* orthorhombic Lu7Ni2Te2 [Imm2], (001) slab, without spin polarization: DFT-PBEsol surface energy 1.0 J/m²
* rhombohedral Ba2NF [R-3m]: DFT-r2SCAN computed E_gap 1.2 eV
* orthorhombic YGaTe3 [Cmc2_1]: DFT-HSE06 computed minimum direct energy gap 0.99 eV, computed energy gap including spin-orbit interaction 0.74 eV
* cubic Ba2CaTeO6 [Fm-3m]: DFT-HSE06 computed minimum direct energy gap 5.28 eV, computed energy gap including spin-orbit interaction 5.28 eV
* Y3Cu11 [Immm]: r2SCAN+rVV10 incompressibility 114 GPa
* tetragonal ScPd4Cd3 [I4/mmm], H_i: DFT-r2SCAN E_b of one added H atom -0.25 eV, effective volume of one added hydrogen atom 3.3 Å3, change in total magnetization of the cell upon insertion of one H atom 0.00 μ_B
* monoclinic Mn2Ga2Ge [C2/m], (010) slab: DFT-r2SCAN E_vac − E_F 4.5 eV
* Zn5SeS4 [I-4m2]: DFT-HSE06 computed E_gap 3.1 eV
* Nd4NiGa18 [I4/mmm]: DFT-r2SCAN (remark: 4f moments left out) total magnetic moment per atom 0.0 μB/atom
* Mg3FeO4 [C2/m]: r2SCAN+U+rVV10 crystal density 4.22 g cm⁻³, energy above the convex hull of competing phases 9 meV per atom
* monoclinic Zr2Se3 [C2/m], (10-1) slab: DFT-r2SCAN E_vac − E_F 4.0 eV
* tetragonal ZrMoN [P4/nmm]: DFT-r2SCAN rigidity modulus 145 GPa, elastic modulus 367 GPa